Simulation summary

| Compound | Symmetry | System | Theory | Result | measured |
|---|---|---|---|---|---|
| wurtz-stannite ZnCu2SiS4 | - | substitutional Ta on the Zn site, on 1 of 4 sublattice sites | evGW0@r2SCAN | theoretical widest gap near the Fermi level 0.979 eV; theoretical gap between filled and empty levels 0.773 eV | undoped ZnCu2SiS4 (orthorhombic, wurtzite-derived, Pmn21): band gap 3.25 eV |
| SnGe2Te6 | C2/c | - | DFT-r2SCAN | volume 34.1 Å³ per atom | - |
| CoFeB2 | P2_1/c, no. 14 | - | DFT-PBEsol | volume 7.6 Å³ per atom | - |
| GaIn7Se7S | Pm, no. 6 | neutral In vacancy (site 6 of 7), cell size N_atoms = 32 | r2SCAN+D3(BJ) | mean outward shift of the defect site's first shell of neighbours -0.372 Å; largest shift of a host atom 1.166 Å | - |
| In2Te3 | - | substitutional Al on the In site (site 1 of 2) in a sheet, on 1 of 14 sublattice sites | DFT-r2SCAN | ionization potential 4.83 eV | - |
| CuIr2La2 (100) | Immm, no. 71 | 4.3 Å slab | DFT-r2SCAN | surface energy 1.04 J/m² | - |
| PtPd3Cu3 | R-3 | - | DFT-r2SCAN | theoretical band gap 0.00 eV | - |
| Co7Rh3 (110) | Amm2, no. 38 | 7.8 Å slab | DFT-PBEsol | density of states within about 0.2 eV of the Fermi level 1.199 states/eV per atom; spin polarisation near the Fermi level -40.44 %; largest spin moment on one atom 1.998 μB | - |